Compound & Symmetry & Theory & Remark & Result \\
\hline
WCoIrRh & I$\bar{4}$m2 & PET-OMat-S (machine-learned potential) & - & polycrystalline shear modulus in the Voigt-Reuss-Hill approximation 147.3 GPa; VRH Young's modulus 372.8 GPa; elastic stiffness constant C$_{11}$ 382.3 GPa; elastic stiffness constant C$_{12}$ 186.7 GPa; elastic stiffness constant C$_{13}$ 205.2 GPa; elastic stiffness constant C$_{33}$ 431.9 GPa \\
CdGa$_{4}$As$_{4}$Te & R3m & PET-OMat-S+D3(BJ) (machine-learned potential) & - & polycrystalline shear modulus in the Voigt-Reuss-Hill approximation 28.20 GPa; VRH Young's modulus 72.82 GPa; elastic stiffness constant C$_{11}$ 100.9 GPa; elastic stiffness constant C$_{12}$ 35.65 GPa; elastic stiffness constant C$_{13}$ 32.25 GPa; elastic stiffness constant C$_{33}$ 122.0 GPa \\
CaSn$_{2}$ & P$\bar{3}$m1 & vdW-DF2 & - & polycrystalline shear modulus in the Voigt-Reuss-Hill approximation 15.89 GPa; VRH Young's modulus 40.70 GPa; elastic stiffness constant C$_{11}$ 59.24 GPa; elastic stiffness constant C$_{12}$ 22.06 GPa; elastic stiffness constant C$_{13}$ 20.00 GPa; elastic stiffness constant C$_{33}$ 41.01 GPa \\
Sr$_{3}$STe$_{2}$ & P$\bar{3}$m1 & PET-OMAD-S (machine-learned potential) & - & polycrystalline shear modulus in the Voigt-Reuss-Hill approximation 24.60 GPa; VRH Young's modulus 61.10 GPa; elastic stiffness constant C$_{11}$ 67.93 GPa; elastic stiffness constant C$_{12}$ 21.18 GPa; elastic stiffness constant C$_{13}$ 27.76 GPa; elastic stiffness constant C$_{33}$ 66.25 GPa \\
Ta3Ti2 & I4/mmm & PET-OMat-S (machine-learned potential) & doubtful: it relaxed to a cell whose proportions differ from the given one's by over 8% & polycrystalline shear modulus in the Voigt-Reuss-Hill approximation 32.72 GPa; VRH Young's modulus 91.05 GPa; elastic stiffness constant C$_{11}$ 171.0 GPa; elastic stiffness constant C$_{12}$ 119.4 GPa; elastic stiffness constant C$_{13}$ 125.5 GPa; elastic stiffness constant C$_{33}$ 177.2 GPa \\
MgZrIrRh & F$\bar{4}$3m & SevenNet-l3i5 (machine-learned potential) & - & polycrystalline shear modulus in the Voigt-Reuss-Hill approximation 37.40 GPa; VRH Young's modulus 104.2 GPa; elastic stiffness constant C$_{11}$ 182.8 GPa; elastic stiffness constant C$_{12}$ 151.6 GPa; elastic stiffness constant C$_{44}$ 66.22 GPa; Poisson's ratio (Voigt–Reuss–Hill average) 0.393 \\
ScCoH$_{6}$ & R$\bar{3}$m & DFT (PBEsol) & - & polycrystalline shear modulus in the Voigt-Reuss-Hill approximation 55.95 GPa; VRH Young's modulus 141.4 GPa; elastic stiffness constant C$_{11}$ 203.9 GPa; elastic stiffness constant C$_{12}$ 59.88 GPa; elastic stiffness constant C$_{13}$ 53.84 GPa \\
ZrNbAl$_{2}$Ga$_{2}$ & Imm2 & PET-MAD-S 1.6 (machine-learned potential) & - & polycrystalline shear modulus in the Voigt-Reuss-Hill approximation 87.58 GPa; VRH Young's modulus 214.3 GPa; ω$_{max}$(Γ) of the simulation cell 494.0 cm⁻¹; enthalpy of mixing ΔH$_{mix}$ from the F$\bar{4}$3m end members ZrNbAl$_{4}$ and ZrNbGa$_{4}$ -23.98 meV atom⁻¹; Poisson's ratio (Voigt–Reuss–Hill average) 0.223; polycrystalline longitudinal sound velocity 6.164 km s⁻¹ \\
SrAg$_{2}$P$_{2}$ & I4/mmm & SevenNet-0 (machine-learned potential) & doubtful: the cell is unstable against strain in DFT & polycrystalline shear modulus in the Voigt-Reuss-Hill approximation 17.79 GPa; VRH Young's modulus 48.89 GPa; elastic stiffness constant C$_{11}$ 95.92 GPa; elastic stiffness constant C$_{12}$ 50.90 GPa; elastic stiffness constant C$_{13}$ 49.10 GPa; elastic stiffness constant C$_{33}$ 91.47 GPa \\
ScInAl$_{2}$N$_{4}$ & C2/m & PET-OMat-S+D3(BJ) (machine-learned potential) & - & polycrystalline shear modulus in the Voigt-Reuss-Hill approximation 145.6 GPa; VRH Young's modulus 358.4 GPa; Poisson's ratio (Voigt–Reuss–Hill average) 0.231; polycrystalline longitudinal sound velocity 8.638 km s⁻¹; transverse sound velocity v$_{t}$ of the polycrystalline aggregate 5.111 km s⁻¹; Debye temperature from elastic constants 781.2 K \\
BaSrPdZn & R3m & PET-OMat-S (machine-learned potential) & - & polycrystalline shear modulus in the Voigt-Reuss-Hill approximation 6.34 GPa; VRH Young's modulus 17.73 GPa; elastic stiffness constant C$_{11}$ 44.59 GPa; elastic stiffness constant C$_{12}$ 21.79 GPa; elastic stiffness constant C$_{13}$ 15.88 GPa; elastic stiffness constant C$_{33}$ 64.90 GPa \\
Pd2Cd3 & P-3m1 & MACE-MPA-0 (machine-learned potential) & - & polycrystalline shear modulus in the Voigt-Reuss-Hill approximation 21.63 GPa; VRH Young's modulus 58.85 GPa; elastic stiffness constant C$_{11}$ 99.44 GPa; elastic stiffness constant C$_{12}$ 62.95 GPa; elastic stiffness constant C$_{13}$ 42.12 GPa; elastic stiffness constant C$_{33}$ 140.0 GPa \\
ordered PtCd$_{0.5}$Zn$_{0.5}$ & Pmmm & PET-OMAD-S (machine-learned potential) & - & polycrystalline shear modulus in the Voigt-Reuss-Hill approximation 52.60 GPa; VRH Young's modulus 142.9 GPa; Poisson's ratio (Voigt–Reuss–Hill average) 0.358; polycrystalline longitudinal sound velocity 3.940 km s⁻¹; transverse sound velocity v$_{t}$ of the polycrystalline aggregate 1.853 km s⁻¹; Debye temperature from elastic constants 249.6 K \\
GaAl$_{2}$PAs$_{2}$ & I$\bar{4}$m2 & PET-OMat-S (machine-learned potential) & - & polycrystalline shear modulus in the Voigt-Reuss-Hill approximation 41.40 GPa; VRH Young's modulus 103.6 GPa; elastic stiffness constant C$_{11}$ 133.2 GPa; elastic stiffness constant C$_{12}$ 25.74 GPa; elastic stiffness constant C$_{13}$ 49.95 GPa; elastic stiffness constant C$_{33}$ 106.3 GPa \\
SrMgCu2Zn2 & P-3m1 & PET-OMat-S (machine-learned potential) & - & polycrystalline shear modulus in the Voigt-Reuss-Hill approximation 26.49 GPa; VRH Young's modulus 67.95 GPa; elastic stiffness constant C$_{11}$ 106.1 GPa; elastic stiffness constant C$_{12}$ 41.62 GPa; elastic stiffness constant C$_{13}$ 27.15 GPa; elastic stiffness constant C$_{33}$ 75.28 GPa \\
Na2Ba2BiSb & P-4m2 & DFT (PBEsol) & - & polycrystalline shear modulus in the Voigt-Reuss-Hill approximation 9.38 GPa; VRH Young's modulus 24.73 GPa; elastic stiffness constant C$_{11}$ 34.57 GPa; elastic stiffness constant C$_{12}$ 19.13 GPa; elastic stiffness constant C$_{13}$ 14.26 GPa \\